The etch step (*N)SiF3 + HF(g) → *NH + SiF4(g) (HF breaking the last Si-N back bond, with a neighbouring group of the surface as the proton's relay; once the site has reacted with 2 HF) on OH/NH-terminated β-Si3N4(0001) (6.0 OH/nm², 6.0 NH/nm²) (A_cell = 1.50 nm²) was studied in r2SCAN+rVV10 (remark: not checked against measurements; a better way to the gas may need less; the surface is metastable, as it has a lower form), where its E_des of the gaseous product equals 0.41 eV.
The etch step *GaCl + *N + HF(g) + HF(g) → *GaCl-F + *N-H + HF(g), where F is shared with Ga and Ga (HF splitting its H-F bond over GaCl and N, with a second HF as the proton's relay) on GaN(0001) with Cl:Ga(top) = 3:4 (N site, starting N-Ga bonds (Å): 1.93, 1.94, 1.95, 1.98, cell 1.05 nm²) was studied in HSE06-D3(BJ)//r2SCAN+rVV10 (remark: not checked against measurements; a better way to the gas may need less; other bonds change too; the polar slab has an unscreened field; the product isn't quite the equation's), where its energy change on desorption of the gaseous product equals 0.02 eV.